Simulation summary

formula & symmetry & system & theory & remark & result & measured \\
\hline
D024 ThPd$_3$ & - & $\mathrm{V_{Pd}}^{0}$ defect (site 1 of 2), 32-atom cell & PBEsol & - & electronic density of states near the Fermi level (within about 0.4 eV) 0.269 states/eV per atom & - \\
Pb$_3$Se$_2$Te & P$\bar{3}$m1 & $\mathrm{Sb_{Te}}$ defect, under -1.5% of biaxial strain in the (0001) plane ({111} on the underlying cubic axes), 1 in 4 & PBEsol & - & length of lattice vector a 4.324 angstrom; unit-cell edge length c 10.91 angstrom; average bond length at the dopant site (6 nearest neighbors) 3.116 angstrom; ΔV/V (per-atom volumes) -0.463 % & - \\
KFe$_2$As$_2$ (101) & I4/mmm & 3.6 Å film & PBEsol & - & E$_{vac}$ − E$_F$ 4.36 eV & - \\
CSi$_3$ & R3m & $\mathrm{As_{C}}$ defect, 1 in 7 & PET-OMAD-S (machine-learned potential) & - & ΔE$_{sub}$ -0.48 eV & - \\
Cd2Hg2SeTe3 & R3m & (11-20) surface, 11.6 Å film & PBE+D3(BJ) & - & IP 5.09 eV & - \\
WMoSe4 & P-6m2 & neutral Se interstitial, 24-atom cell, from the pure elements & rVV10 & - & ΔE$_f$ 3.86 eV & - \\
SnCN$_2$H$_5$I$_2$Br & Pm & - & LDA & - & cell volume per atom 18.5 A^3/atom & - \\
β-tin nitride & P6$_3$/m & $\mathrm{O_{N}}$ defect (site 1 of 2), 1 in 16 & PBE & - & calculated gap between the highest occupied and lowest unoccupied levels 0.000 eV & - \\
Nb$_3$WO$_8$ & C2/m & - & LDA & - & electronic density of states near the Fermi level (within about 0.4 eV) 0.449 states/eV per atom & - \\
VSSe & P3m1 & 2D slab, 3 layers & SCAN & - & E$_{vac}$ − E$_F$ 5.01 eV & - \\
Ti3AlN & Pm-3m & - & PET-OMat-S (machine-learned potential) & - & cell volume per atom 14.1 A^3/atom & - \\
β-cobalt (311) & - & 10.4 Å film & PBEsol & - & E$_{vac}$ − E$_F$ 4.58 eV & Co (fcc, Fm-3m): work function 5 eV \\
YScAlN$_3$ (11$\bar{2}$0) & P3m1 & 4.8 Å film & PBE & - & IP 3.12 eV & - \\
BiSb5Se3Te6 & P1 & Zn substituting for Sb (site 5 of 5), 1 in 10 & PET-OMAD-S (machine-learned potential) & doubtful: it includes the strain energy of another functional's geometry & ΔE$_{sub}$ 0.01 eV & - \\
LiInO2 & R-3m & (11-20) surface, 4.8 Å film & PBEsol & - & γ$_{surf}$ 1.51 J/m² & - \\
NiFe & - & slab model of the (110) surface, about 9 Å thick ({100} on the underlying cubic axes) & PBE & - & electronic density of states near the Fermi level (within about 0.2 eV) 0.920 states/eV per atom; spin polarisation near the Fermi level -61.85 %; largest local magnetic moment (spin contribution) 2.946 Bohr magnetons & - \\
Hg3Zn3TeSe5 & P31m & - & PET-MAD-S 1.6 (machine-learned potential) & - & cell volume per atom 27.0 A^3/atom & - \\
hexagonal MnNiGe (11$\bar{2}$0) & - & 6.1 Å film & LDA & - & net magnetic moment μ 1.19 μB/atom & - \\
HfSnS$_4$ & P2$_1$ & - & PBEsol & - & wavenumber of the lowest-lying optical phonon at the Brillouin zone centre (negative if imaginary) 58.48 cm-1 & - \\
ordered GaAs$_{0.5}$P$_{0.5}$ (010) & Cm & 11.7 Å film & rSCAN & doubtful: it includes the strain energy of another functional's geometry & γ$_{surf}$ 0.71 J/m² & - \\
LaIrP (110) & I4$_1$md & 7.3 Å film & PBEsol & - & nearest-neighbor distance averaged over all atoms 2.520 angstrom; slab thickness between the outermost nuclei 5.668 angstrom; shortest interatomic distance d$_{min}$ 2.260 angstrom & - \\
Ni$_2$InBi (100) & Pmn2$_1$ & 8.1 Å film & PBEsol & - & nearest-neighbor distance averaged over all atoms 2.555 angstrom; slab thickness between the outermost nuclei 6.360 angstrom; shortest interatomic distance d$_{min}$ 2.509 angstrom & - \\
CoNiSi$_4$ (110) & I4$_1$/amd & 7.6 Å film & rev-vdW-DF2 & doubtful: it includes the strain energy of another functional's geometry & γ$_{surf}$ 1.72 J/m² & - \\
AuCuSn2 & P-6m2 & - & MACE-MPA-0 (machine-learned potential) & without LO-TO splitting & maximum zone-center phonon frequency (no LO-TO splitting) 203 cm-1 & - \\